AM05 gives La2Pd3IrGe4 (P4mm) (remark: doubtful: it includes the strain energy of another functional's geometry) a formation enthalpy of -0.84 eV per atom.

BLYP predicts that ZrTiSi2 (P2_1/m) (remark: doubtful: it includes the strain energy of another functional's geometry) has a formation enthalpy of -0.57 eV per atom.

PBE+D3(BJ) gives AgCd2CCl (Imma) (Cm order) (remark: doubtful: it includes the strain energy of another functional's geometry) a formation enthalpy of 0.23 eV per atom.

r2SCAN+rVV10 gives Ba5Cl2Br8 (P4/n) a formation enthalpy of -2.81 eV per atom.